{"compound": "Na₂H₂Se", "space_group": "C2/c, monoclinic", "method": "r2SCAN shifted to the HSE06 gap", "static index of refraction (electronic only)": 1.92, "electronic contribution to the dielectric constant": 3.69, "real refractive index (589 nm)": 2.00, "optical anisotropy Δn in the long-wavelength limit": 0.075, "birefringence at a wavelength of 589 nm": 0.089, "Abbe value": 16}
{"compound": "MgPtIn₅", "space_group": "P4/mmm, tetragonal", "method": "r2SCAN", "interband contribution to ε2 at 0.5 eV": 129, "interband contribution to ε2 at 0.75 eV": 98, "interband contribution to ε2 at 1 eV": 62, "interband contribution to ε2 at 1.25 eV": 49, "interband contribution to ε2 at 1.5 eV": 40, "interband contribution to ε2 at 2 eV": 21}
{"compound": "LiNiF₄", "space_group": "C2/m, monoclinic", "method": "r2SCAN+U", "avg. Bader vol. (Li) [Å³]": 2.9, "avg. Bader vol. (Ni) [Å³]": 7.2, "avg. Bader vol. (F) [Å³]": 12.6}
{"compound": "BiZnF₆", "space_group": "P3̄1c, trigonal", "method": "r2SCAN", "magnetization M [μ_B/atom]": 0.03}
{"compound": "YCuSe2", "space_group": "P-421m", "method": "r2SCAN", "basal-plane hole effective mass [m_e]": 1.2, "effective mass of holes in the c direction [m_e]": 0.75}
{"compound": "Li₃Rh₂PaS₆", "space_group": "C2/m, monoclinic", "method": "r2SCAN", "magnetization [T]": 0.11, "Fermi-level spin polarization [%]": 100}
{"compound": "Nb₄SnSiC₂", "space_group": "P6̄m2, hexagonal", "method": "r2SCAN", "interband contribution to ε2 at 3 eV": 17, "interband contribution to ε2 at 5 eV": 13}
{"compound": "InGa₃Sn", "space_group": "P1̄, triclinic", "method": "r2SCAN", "avg. Bader vol. (In) [Å³]": 25.1, "avg. Bader vol. (Ga) [Å³]": 19.4, "avg. Bader vol. (Sn) [Å³]": 27.4}
{"compound": "Tl₃Cd₂SbO₆", "space_group": "C2/m, monoclinic", "method": "r2SCAN", "average volume per atom [A^3/atom]": 15.7}
{"compound": "BaNp2F11", "space_group": "Ima2", "method": "r2SCAN+U", "distance between the nearest neptunium and fluorine atoms [Å]": 2.07, "distance between the nearest barium and fluorine atoms [Å]": 2.59}
{"compound": "La₄SnTe₂Se", "space_group": "P2/m, monoclinic", "method": "r2SCAN+rVV10", "B0 [GPa]": 59}
{"compound": "(NH₄)₄(CO₃)(HCO₃)₂·H₂O", "space_group": "Fmm2, orthorhombic", "method": "r2SCAN+rVV10 shifted to the HSE06 gap", "energy at which direct absorption first reaches 1 per micrometre [eV]": 7.59, "theoretical onset energy in excess of the band gap Eg [eV]": 0.88, "energy at which direct absorption first reaches 10 per micrometre [eV]": 8.38, "direct-transition absorption coefficient α(589 nm) [per μm]": 0.00, "η_max of an ideal 0.5 μm thick solar cell (direct transitions only) [%]": 0.0}
{"compound": "YIr6B5", "space_group": "C2/m", "method": "r2SCAN", "interband contribution to ε2 at 0.5 eV": 21, "interband contribution to ε2 at 0.75 eV": 23, "interband contribution to ε2 at 1 eV": 20, "interband contribution to ε2 at 1.25 eV": 18, "interband contribution to ε2 at 1.5 eV": 19, "interband contribution to ε2 at 2 eV": 20}
{"compound": "Na2SiS3", "space_group": "P21/c", "method": "r2SCAN shifted to the HSE06 gap", "static index of refraction (electronic only)": 1.99, "electronic contribution to the dielectric constant": 3.96, "real refractive index (589 nm)": 2.05, "optical anisotropy Δn in the long-wavelength limit": 0.029, "birefringence at a wavelength of 589 nm": 0.030, "Abbe value": 23}
{"compound": "Hf₈C₄N", "space_group": "R3̄m, rhombohedral", "method": "r2SCAN", "shear modulus [GPa]": 111, "Young modulus [GPa]": 277, "Poisson ratio (ν)": 0.24, "density [g/cm3]": 12.7, "incompressibility K [GPa]": 180, "universal elastic anisotropy (AU)": 0.37}
{"compound": "Sc₃Mg", "space_group": "P4/mmm, tetragonal", "method": "r2SCAN", "interband contribution to ε2 at 0.5 eV": 75, "interband contribution to ε2 at 0.75 eV": 42, "interband contribution to ε2 at 1 eV": 29, "interband contribution to ε2 at 1.25 eV": 21, "interband contribution to ε2 at 1.5 eV": 19, "interband contribution to ε2 at 2 eV": 14}
{"compound": "Fe₂Pt₆Au", "space_group": "C2/m, monoclinic", "method": "r2SCAN", "modulus of the Fe atomic spin moment with SO coupling [Bohr magnetons]": 3.47, "modulus of the Pt atomic spin moment with SO coupling [Bohr magnetons]": 0.26, "net spin moment with SOC [μB per formula unit]": 8.30}
{"compound": "Ag₅Pb₂O₆", "space_group": "P3̄1m, trigonal", "method": "r2SCAN", "shear modulus [GPa]": 18.3, "Young modulus [GPa]": 51.8, "Poisson ratio (ν)": 0.42, "density [g/cm3]": 8.80, "incompressibility K [GPa]": 104, "universal elastic anisotropy (AU)": 2.5}
{"compound": "Y₃O₃Se", "space_group": "R3̄, rhombohedral", "method": "r2SCAN", "splitting of the top two valence bands [eV]": 2.73}
{"compound": "CeCuGeH", "space_group": "P3̄m1, trigonal", "method": "r2SCAN", "absolute value of the nuclear quadrupole coupling constant of germanium [MHz]": 34.7, "highest nuclear quadrupole resonance frequency of germanium [MHz]": 5.78, "main component Vzz of the EFG tensor at H [×10²¹ V/m²]": 0.21, "asymmetry parameter of the electric field gradient at H": 0.02, "absolute value of the nuclear quadrupole coupling constant of hydrogen [MHz]": 0.015, "highest nuclear quadrupole resonance frequency of hydrogen [MHz]": 0.011}
{"compound": "CsAl(NH2)4", "space_group": "P4/n", "method": "r2SCAN+rVV10", "in-plane (ab) electron effective mass [m_e]": 0.40, "electron effective mass along c [m_e]": 0.43}
{"compound": "YbAuAs", "space_group": "P6₃/mmc, hexagonal", "method": "r2SCAN", "distance between the nearest gold and arsenic atoms [Å]": 2.55, "distance between the nearest ytterbium and gold atoms [Å]": 3.20}
{"compound": "Au₇Zn₂Al", "space_group": "C2/c, monoclinic", "method": "r2SCAN", "DOS at the Fermi level [per eV per atom]": 0.26}
{"compound": "La4SbSe2S", "space_group": "Imma", "method": "r2SCAN+rVV10", "partial DOS of La 5d states at EF per eV and La atom": 0.74, "partial DOS of La 4f states at EF per eV and La atom": 0.17, "partial DOS of Sb 5s states at EF per eV and Sb atom": 0.002, "partial DOS of Sb 5p states at EF per eV and Sb atom": 0.12, "partial DOS of Se 4p states at EF per eV and Se atom": 0.063, "partial DOS of S 3p states at EF per eV and S atom": 0.046}